DFT results

metal-insulator-metal stack of monoclinic (010) HfO2 with (001) TiN electrodes and an additional oxygen dose of 7.5 × 10¹⁴ atoms/cm², Hf atom (bonded to 6 O at 2.06 to 2.19 Å; 2.5 Å from the defect's centre; 3.0 Å into the monoclinic HfO2(010) from the electrode's outer plane) at C on O's site (1.0 Å outside the electrode's outer plane) in a stack
functional: LAK ΔSCF on r²SCAN geometries
remark: atoms' shifts narrowly missed their lab check; one small model of the interface; includes a wider rearrangement of the stack; atoms move off their sites; the frozen core made Hf's shifts 21% too large in test molecules
defect-induced shift in the Hf 4f binding energy of the same atom: 0.04 eV

HfO2/SiO2 on Si(001), Hf atom (bonded to 5 O at 1.98 to 2.29 Å; 2.1 Å from the defect's centre; 1.2 Å into the amorphous HfO2 from the SiO2/HfO2 interface nearest the channel's upper face) at an O vacancy (charge 0; 2.7 Å into the amorphous HfO2 from the SiO2/HfO2 interface nearest the channel's upper face) in a stack
functional: HSE06 ΔSCF
remark: atoms' shifts narrowly missed their lab check; one small model of the interface; a final state kept from drawing electrons into an empty level; the frozen core made Hf's shifts 21% too large in test molecules
Hf 4f binding energy shift relative to the average inside the defect-free amorphous HfO2: -0.87 eV

corundum (Al2O3), (F_O + Hf_Al) complex, charge 0, atom: Hf with 5 O at 2.05 to 2.13 Å, 1 F at 2.17 Å and 1 Al at 2.62 Å, part of the defect
functional: PBEsol ΔSCF on r²SCAN geometries
remark: such values missed their lab check, which had only other elements; the frozen core may make Hf's shifts 10 to 20% too large
Hf 4f core-level shift with respect to Hf_Al in the +1 charge state: -2.26 eV

amorphous HfO2 film on amorphous InGaZnO4, Hf atom (bonded to 6 O at 1.98 to 2.29 Å; 2.3 Å from the defect's centre; 0.5 Å into the amorphous HfO2 from the interface) at an O vacancy (charge +2; 0.9 Å into the amorphous InGaZnO4 from the interface) in a stack
functional: PBEsol ΔSCF on HSE06 geometries
remark: atoms' shifts narrowly missed their lab check; one small model of the interface; includes a wider rearrangement of the stack; the frozen core made Hf's shifts 21% too large in test molecules
Hf 4f binding energy shift relative to the average inside the defect-free amorphous HfO2: 0.45 eV
initial-state contribution to the Hf 4f core-level shift relative to the mean line position inside defect-free amorphous HfO2: 0.45 eV
ΔBE(Hf 4f), final-state component, w.r.t. avg. BE inside defect-free a-HfO2: 0.00 eV

amorphous HfO2 film on amorphous SiO2, Hf atom (bonded to 5 O at 1.95 to 2.12 Å; 4.5 Å from the defect's centre; 1.3 Å into the amorphous HfO2 from the interface) at an O vacancy with added H (charge +3; 0.9 Å into the amorphous HfO2 from the interface) in a stack
functional: r²SCAN ΔSCF on HSE06 geometries
remark: atoms' shifts narrowly missed their lab check; one small model of the interface; includes a wider rearrangement of the stack; atoms move off their sites; the passivant doesn't stay bonded at the defect; the frozen core made Hf's shifts 21% too large in test molecules
Hf 4f binding energy shift relative to the average inside the defect-free amorphous HfO2: 0.96 eV

HfO2 on Si(001), Hf atom (bonded to 7 O at 2.06 to 2.23 Å; bonded to the added O; 2.3 Å into the amorphous HfO2 from the interface) at a Si dangling bond (backed by three Si) with added O (charge -1; 0.1 Å into the amorphous HfO2 from the interface) in a stack
functional: HSE06 ΔSCF
remark: atoms' shifts narrowly missed their lab check; one small model of the interface; the frozen core made Hf's shifts 21% too large in test molecules
defect-induced shift in the Hf 4f binding energy of the same atom: -0.29 eV

amorphous HfO2 film on amorphous Al2O3, Hf atom (bonded to 1 H at 1.98 Å and 6 O at 2.03 to 2.30 Å; bonded to the added H; 5.7 Å into the amorphous HfO2 from the other interface) at interstitial H (charge -1; 4.2 Å into the amorphous HfO2 from the interface) in a stack
functional: HSE06 ΔSCF
remark: atoms' shifts narrowly missed their lab check; one small model of the interface; includes a wider rearrangement of the stack; the frozen core made Hf's shifts 21% too large in test molecules
defect-induced shift in the Hf 4f binding energy of the same atom: -0.24 eV

AlN, (B_Al + Hf_Al) complex, charge -1, atom: Hf with 4 N at 2.02 to 2.16 Å and 1 B at 2.35 Å, part of the defect
functional: PBEsol ΔSCF on r²SCAN geometries
remark: such values missed their lab check, which had only other elements; the ground state's spin is unsure; the frozen core may make Hf's shifts 10 to 20% too large
Hf 4f core-level shift with respect to Hf_Al in the +1 charge state: -1.74 eV

interface model of orthorhombic Hf0.5Zr0.5O2(100) on a-Al2O3, Hf atom (bonded to 6 O at 2.01 to 2.22 Å; 2.2 Å from the defect's centre; 1.1 Å into the orthorhombic Hf0.5Zr0.5O2 from the interface) at an O vacancy (charge +2; at the interface) in a stack
functional: HSE06 ΔSCF
remark: atoms' shifts narrowly missed their lab check; one small model of the interface; the alloy is an ordered stand-in; the frozen core made Hf's shifts 21% too large in test molecules
defect-induced shift in the Hf 4f binding energy of the same atom: 0.88 eV

amorphous HfO2 film on amorphous In2O3, Hf atom (bonded to 5 O at 1.89 to 2.17 Å; 3.2 Å from the defect's centre; 2.2 Å into the amorphous HfO2 from the interface) at an O vacancy with 2 La in place of 2 Hf beside it (charge +2; 1.5 Å into the amorphous HfO2 from the interface) in a stack
functional: HSE06 ΔSCF
remark: atoms' shifts narrowly missed their lab check; one small model of the interface; includes a wider rearrangement of the stack; the frozen core made Hf's shifts 21% too large in test molecules
defect-induced shift in the Hf 4f binding energy of the same atom: -0.03 eV

baddeleyite-type HfO2, (Sc_Hf + V_O) complex, charge -1, on the O site with 4 Hf at 2.14 to 2.25 Å, atom: Hf with 6 O at 2.05 to 2.21 Å, 2.1 Å from the defect
functional: r²SCAN ΔSCF
remark: such values missed their lab check, which had only other elements; the frozen core may make Hf's shifts 10 to 20% too large
Hf 4f binding energy shift with respect to the pristine bulk: -0.95 eV
initial-state contribution to the Hf 4f core-level shift relative to the perfect crystal: -0.52 eV
screening contribution to the Hf 4f binding-energy shift with respect to the pristine crystal: -0.43 eV

bixbyite Y2O3, (F_O + Hf_Y) complex, charge 0, on the Y site with 6 O at 2.25 to 2.33 Å, atom: Hf with 5 O at 2.07 to 2.23 Å, part of the defect
functional: HSE06 ΔSCF on r²SCAN geometries
remark: such values missed their lab check, which had only other elements; the frozen core may make Hf's shifts 10 to 20% too large
Hf 4f core-level shift with respect to Hf_Y in the +1 charge state: -1.10 eV